Simulation summary

Crystal  Space group  Functional  Bulk modulus B [GPa]
Ag7In2Sn  Cm  GGA-PBEsol  97
Au6Cu5In  P2/m  PET-OMat-S (machine-learned potential)  126